Computed values

Within PBE0-D3(BJ)//ωB97X-D3(BJ), the homogeneous gas-phase protolytic reaction between SiF3NH2 and NH3 producing SiF2(NH2)2 and HF is found to have a ΔrH(298 K) of 67.5 kJ mol⁻¹.
Within r²SCAN-D4//ωB97X-D3(BJ), the gas-phase ligand exchange Cu(P(CH3)3)Cp + AlCl3 → Cu(P(CH3)3)Cl + AlCpCl2 (remark: not checked against measurements) is found to have a ΔrH(298 K) of 9.3 kJ mol⁻¹.
Within PBE0-D3(BJ)//ωB97X-D3(BJ), the gas-phase insertion Ru(CH3)Cp(CO)2 + SiCl2 → Ru(SiCl2CH3)Cp(CO)2 (remark: the same calculation in ωB97M-V missed its lab check on transition metals' reaction enthalpies) is found to have a ΔrH(298 K) of -320.3 kJ mol⁻¹.
Within PW6B95-D3(BJ)//ωB97X-D3(BJ), the gas-phase reaction MoOCl4 + Si(CH3)(OSiH3)3 → Mo(OSi(OSiH3)3)(CH3)Cl4 (second reactant: a molecular model of a methyl; surface modeled: a low-k organosilicate) (remark: not checked against measurements; the new group bends back onto the metal, which a surface may not allow) is found to have a ΔrH(298 K) of 1.4 kJ mol⁻¹.
the gas-phase ligand exchange TaCp(CO)4 + AlCl3 → TaCl(CO)4 + AlCpCl2 was studied in r²SCAN-D4//ωB97X-D3(BJ) (remark: not checked against measurements), where its ΔrH(298 K) equals 130.8 kJ mol⁻¹.
Within CCSD(T)//ωB97X-D3(BJ), the homogeneous gas-phase protolytic reaction between NiCl2 and CH3SH producing Ni(CH3S)Cl and HCl (remark: the same calculation in ωB97M-V missed its lab check on transition metals' reaction enthalpies; a large T1 diagnostic) is found to have a ΔrH(298 K) of 36.2 kJ mol⁻¹.
Within CCSD(T)//ωB97X-D3(BJ), the gas-phase protolysis TiH3I + H2 → TiH4 + HI (remark: the same calculation in ωB97M-V missed its lab check on transition metals' reaction enthalpies) is found to have a ΔrH(298 K) of 196.7 kJ mol⁻¹.
Within PW6B95-D3(BJ)//ωB97X-D3(BJ), the vapor-phase conversion of Ti(CH3)Cl3 and Zn(C2H5)2 into Ti(C2H5)(CH3)Cl2 and Zn(C2H5)Cl by exchange of ligands (remark: not checked against measurements) is found to have a ΔrH(298 K) of 3.5 kJ mol⁻¹.
the gas-phase ligand exchange SnH2(CH3)2 + SiH4 → SnH3(CH3) + SiH3CH3 was studied in PW6B95-D3(BJ)//ωB97X-D3(BJ) (remark: not checked against measurements), where its ΔrH(298 K) equals -17.9 kJ mol⁻¹.
Within r²SCAN-D4//ωB97X-D3(BJ), the gas-phase protolysis NbCp(CO)4 + HI → NbI(CO)4 + CpH (remark: the same calculation in ωB97M-V missed its lab check on transition metals' reaction enthalpies) is found to have a ΔrH(298 K) of 90.2 kJ mol⁻¹.
Within CCSD(T)//ωB97X-D3(BJ), the vapor-phase conversion of HfH(CH3O)3 and AlH3 into HfH2(CH3O)2 and AlH2(CH3O) by exchange of ligands (remark: not checked against measurements) is found to have a ΔrH(298 K) of 51.0 kJ mol⁻¹.
Within r²SCAN-D4//ωB97X-D3(BJ), the homogeneous gas-phase protolytic reaction between SiCl3OH and H2O producing SiCl2(OH)2 and HCl is found to have a ΔrH(298 K) of -22.8 kJ mol⁻¹.
the insertion channel of the gas-phase SiCl2 + Ti(CH3)Cl3 reaction leading to Ti(SiCl3)(CH3)Cl2 was studied in r²SCAN-D4//ωB97X-D3(BJ) (remark: the same calculation in ωB97M-V missed its lab check on transition metals' reaction enthalpies), where its ΔrH(298 K) equals -59.2 kJ mol⁻¹.
Within CCSD(T)//ωB97X-D3(BJ), the gas-phase ligand exchange Ti(CH3)Cl3 + SiH3N(CH3)2 → Ti(N(CH3)2)Cl3 + SiH3CH3 (remark: not checked against measurements) is found to have a ΔrH(298 K) of -85.6 kJ mol⁻¹.
Within r²SCAN-D4//ωB97X-D3(BJ), the gas-phase protolysis Ru(CH2CHCH2)2(cod) + HCOOH → Ru(CH2CHCH2)(HCOO)(cod) + CH3CHCH2 (cod: 1,5-cyclooctadiene) (remark: the same calculation in ωB97M-V missed its lab check on transition metals' reaction enthalpies) is found to have a ΔrH(298 K) of -35.6 kJ mol⁻¹.
the homogeneous gas-phase protolytic reaction between SiFI3 and HI producing SiI4 and HF was studied in ωB97M-V//ωB97X-D3(BJ), where its ΔrH(298 K) equals 62.8 kJ mol⁻¹, its Gibbs free energy of the products relative to the reactants at 100 °C and 1 bar equals 70.6 kJ mol⁻¹, its Gibbs free energy of the products relative to the reactants at 200 °C and 1 bar equals 73.3 kJ mol⁻¹, its Gibbs free energy of the products relative to the reactants at 300 °C and 1 bar equals 76.0 kJ mol⁻¹ and its Gibbs free energy of the products relative to the reactants at 400 °C and 1 bar equals 78.8 kJ mol⁻¹.